| Compound | Space group | System | Method | Mean atomic volume [Å3/atom] |
|---|---|---|---|---|
| tetragonal Au2Mn | I4/mmm | +1.6% biaxial strain in the (001) plane | vdW-DF-cx | 16.4 |